Calculations on a bilayer of H-MoSTe (S-Mo-Te from the bottom) midway between AbA BaB and AbA CbC stacking (sites lettered from the bottom, anions in capitals) with rev-vdW-DF2 (remark: not checked against measurements; rough, as the gap is nearly or fully closed) yield a potential step ΔV (upper minus lower vacuum) of 2545.9 mV.
With HSE06-D3(BJ) on r²SCAN+rVV10 geometries, we obtain for a bilayer of PtSSe (Se-Pt-S from the bottom) on SnS2 in AbC AcB stacking (stacking notation starts at the bottom, capitals mark anions, common in-plane lattice imposed on the layers) (remark: not checked against measurements) a potential step ΔV (upper minus lower vacuum) of -756.1 mV.
With optB86b-vdW, we obtain for a bilayer of α-In2Se3-type In2Te3 (fourfold side down) midway between AbBcA BcCaB and AbBcA CaAbC stacking (stacking notation starts at the bottom, capitals mark anions) (remark: not checked against measurements; rough, as the gap is nearly or fully closed; a layer's own planes slip at some shifts, so it may keep its form only by symmetry) a potential step ΔV (upper minus lower vacuum) of -1401.8 mV.
With HSE06-D3(BJ) on r²SCAN+rVV10 geometries, we obtain for a PtSSe (S-Pt-Se from the bottom) on PtSe2 bilayer with the PtSe2 layer on AbC and the PtSSe layer on CbA sites (stacking notation starts at the bottom, capitals mark anions, common in-plane lattice imposed on the layers) (remark: not checked against measurements) a potential step ΔV (upper minus lower vacuum) of 731.9 mV.
Calculations on a bilayer of GaSe-type Ga2SSe (S-Ga-Ga-Se from the bottom) on GaS in AbbA CbbC stacking (stacking notation starts at the bottom, capitals mark anions, common in-plane lattice imposed on the layers) with optB86b-vdW (remark: not checked against measurements) yield a potential step ΔV (upper minus lower vacuum) of 249.2 mV, an interlayer shear frequency ω_S in the rigid-layer model of 16.3 cm⁻¹ and a rigid-layer compressional mode frequency of 27.7 cm⁻¹.
With optB86b-vdW, we obtain for a bilayer of BiTeCl (Te-Bi-Cl from the bottom) midway between AbC AcB and AbC BaC stacking (sites lettered from the bottom, anions in capitals) (remark: not checked against measurements) a potential step ΔV (upper minus lower vacuum) of -1966.4 mV.
With rev-vdW-DF2, we obtain for the CdCl2 (top)/GaSe (bottom) bilayer with antiparallel orientation and AbbA BaC stacking (stacking notation starts at the bottom, capitals mark anions, common in-plane lattice imposed on the layers) (remark: not checked against measurements) a potential step ΔV (upper minus lower vacuum) of 26.3 mV, an interlayer shear frequency ω_S in the rigid-layer model of 13.9 cm⁻¹ and a rigid-layer compressional mode frequency of 28.4 cm⁻¹.
With rev-vdW-DF2, we obtain for a bilayer of GaSe-type Ga2SSe (Se-Ga-Ga-S from the bottom) on GaSe in AbbA CaaC stacking (stacking notation starts at the bottom, capitals mark anions, common in-plane lattice imposed on the layers) (remark: not checked against measurements) a potential step ΔV (upper minus lower vacuum) of -241.0 mV, an interlayer shear frequency ω_S in the rigid-layer model of 13.5 cm⁻¹ and a rigid-layer compressional mode frequency of 25.7 cm⁻¹.